First-principles data

r2SCAN meta-GGA predicts that SrMnCuAs2 (space group No. 119) has an optical absorption per unit volume of a small spherical particle in water between 400 and 700 nm of 12 μm²/μm³ and an optical absorption per unit volume of a small spherical particle in water between 700 and 1350 nm of 12 μm²/μm³.
r2SCAN+rVV10 gives Ca4BiNTe (space group No. 63) a splitting of the top two valence bands of 0.00 eV.
HSE06 hybrid DFT predicts that Cs3Tl3CrBr8 (space group No. 12) has a calculated bandgap of 2.93 eV.
r2SCAN meta-GGA gives Fe6IrGe (space group No. 166) a Vzz(Ge) of 0.93 ×10²¹ V/m², an EFG asymmetry (Ge) of 0.00, a modulus of the germanium nuclear quadrupole coupling e²Qq/h of 4.42 MHz and a Ge NQR frequency ν_NQR (highest line) of 0.737 MHz.
r2SCAN+rVV10 gives TlLuGeSe3 (space group P21/m) a thallium 6s occupation number per atom of 1.9, a normalized first moment of the occupied Tl 6s projected density of states about the VBM of -4.89 eV, a thallium 6p occupation number per atom of 0.9, a lutetium 5d occupation number per atom of 1.9, a lutetium 4f occupation number per atom of 14 and a normalized first moment of the occupied Lu 4f projected density of states about the VBM of -4.80 eV.
r2SCAN meta-GGA gives HfZrCoNi (space group No. 216) a V/N of 16.1 Å³ per atom.
r2SCAN meta-GGA gives Ir2ZnGe (space group No. 123) an Ir 5d PDOS at EF (states/eV/Ir atom) of 0.43, a Zn 3d PDOS at EF (states/eV/Zn atom) of 0.007, a Ge 4s PDOS at EF (states/eV/Ge atom) of 0.070 and a Ge 4p PDOS at EF (states/eV/Ge atom) of 0.15.
r2SCAN+rVV10 gives K3IBr2 (space group No. 164) a hole effective mass in the ab plane of 1.9 m_0.
r2SCAN meta-GGA predicts that CaMgAuAl (space group No. 36) has a modulus of the magnesium nuclear quadrupole coupling e²Qq/h of 4.84 MHz, a Mg NQR frequency ν_NQR (highest line) of 1.42 MHz, a Vzz(Al) of 1.17 ×10²¹ V/m², an EFG asymmetry (Al) of 0.71, a modulus of the aluminum nuclear quadrupole coupling e²Qq/h of 4.15 MHz and an Al NQR frequency ν_NQR (highest line) of 1.15 MHz.
r2SCAN meta-GGA gives Sc3PtGa2AlGe2 (space group No. 38) an ε2^inter(0.5 eV) of 30, an ε2^inter(0.75 eV) of 17, an ε2^inter(1 eV) of 19, an ε2^inter(1.25 eV) of 22, an ε2^inter(1.5 eV) of 20 and an ε2^inter(2 eV) of 21.
r2SCAN meta-GGA gives Zr6PdP2 (space group No. 189) an unscreened free-electron (Drude) plasma energy of 3.22 eV, a lowest bare plasma energy over all polarisations of 2.47 eV, a first (lowest) plasmon energy of 17.83 eV, a localized surface plasmon resonance quality factor −ε1/ε2 at 633 nm of 0.00, an opaque-surface solar absorptance α_sol of 41 % and a daylight transmission at 10 nm thickness of 21 %.
r2SCAN meta-GGA predicts that Sr8Rh2P (space group C2/m) has a G-modulus of 10.6 GPa, a Young's modulus of elasticity of 27.6 GPa, a Poisson coefficient of 0.30, a density ρ of 3.55 g/cm^3, a bulk modulus of 23.0 GPa and a universal anisotropy index (5G_V/GR + KV/KR − 6) of 1.0.